At the LDA on rescaled PBEsol geometries level, the B step (close-packed, with a triangular microfacet) on the (111) surface of CoSi2 (fluorite structure, unreconstructed, terrace ending in a whole Si-Co-Si layer, one layer high, from the vicinal (553) surface with terraces 14.1 Å wide, second lowest-energy edge termination in PBEsol at midway chemical potentials, whose least coordinated atom is Si with 4 neighbours, with 1 more Si atom per period than the crystal and its terraces would have) (remark: rough, as it depends on the slab's thickness; such dipoles came out smaller than the few measured ones) shows a step dipole moment per repeat unit (positive when it reduces the work function) of -0.030 D.
According to LDA on rescaled PBEsol geometries, the ledge along [1-210] characteristic of vicinal planes tilted towards (10-10) from the (10-11) face of hexagonal Ru (P6_3/mmc, #194) (unreconstructed, terrace ending in a close pair of planes, one layer high, from the vicinal (40-43) surface with terraces 18.2 Å wide, lowest-energy edge termination in PBEsol, whose least coordinated atom is Ru with 8 neighbours) (remark: such dipoles came out smaller than the few measured ones) has a step dipole moment per repeat unit (positive when it reduces the work function) of 0.058 D.
At the r²SCAN+rVV10 on rescaled PBEsol geometries level, the [011]-oriented step edge on the (100) face of cubic Ir (Fm-3m, #225) (unreconstructed, one layer high, from the vicinal (3 -1 1) surface with terraces 4.1 Å wide) (remark: such dipoles came out smaller than the few measured ones) shows a step dipole moment per repeat unit (positive when it reduces the work function) of 0.109 D.
According to RPBE on rescaled PBEsol geometries, the close-packed B-type step (triangular microfacet) on the (111) surface of cubic Al (Fm-3m, #225) (unreconstructed, one layer high, from the vicinal (775) surface with terraces 15.6 Å wide) (remark: rough, as it depends on the slab's thickness; such dipoles came out smaller than the few measured ones) has a step dipole moment per repeat unit (positive when it reduces the work function) of -0.017 D.
According to DFT-PBEsol, the ledge along [01-1] characteristic of vicinal planes tilted towards (111) from the (211) face of cubic Mo (Im-3m, #229) (unreconstructed, one layer high, from the vicinal (855) surface with terraces 11.7 Å wide) (remark: rough, as it depends on the slab's thickness; such dipoles came out smaller than the few measured ones) has a step dipole moment per repeat unit (positive when it reduces the work function) of 0.107 D.
According to RPBE on rescaled PBEsol geometries, the step along [001] on the (110) surface of NiAl (Pm-3m) (unreconstructed, one layer high, from the vicinal (320) surface with terraces 10.1 Å wide, second lowest-energy edge termination in PBEsol at midway chemical potentials, whose least coordinated atom is Ni with 8 neighbours, with 0.5 fewer Al atoms per period than the crystal and its terraces would have) (remark: such dipoles came out smaller than the few measured ones) has a step dipole moment per repeat unit (positive when it reduces the work function) of 0.130 D.
At the r²SCAN+rVV10 on rescaled PBEsol geometries level, the step along [1-11] on the (110) surface of MoSi2 (C11b structure, unreconstructed, one layer high, from the vicinal (2 1 -1) surface with terraces 5.9 Å wide, third lowest-energy edge termination in PBEsol at midway chemical potentials, whose least coordinated atom is Mo with 5 neighbours, with 1 fewer Si atom per period than the crystal and its terraces would have) (remark: such dipoles came out smaller than the few measured ones) shows a step dipole moment per repeat unit (positive when it reduces the work function) of 0.338 D.
According to LDA on rescaled PBEsol geometries, the close-packed B-type step (triangular microfacet) on the (111) surface of NiSi2 (fluorite structure, unreconstructed, terrace ending in a whole Si-Ni-Si layer, one layer high, from the vicinal (331) surface with terraces 7.7 Å wide, lowest-energy edge termination in PBEsol at midway chemical potentials, whose least coordinated atom is Ni with 6 neighbours, stoichiometric) (remark: such dipoles came out smaller than the few measured ones) has a step dipole moment per repeat unit (positive when it reduces the work function) of -0.154 D.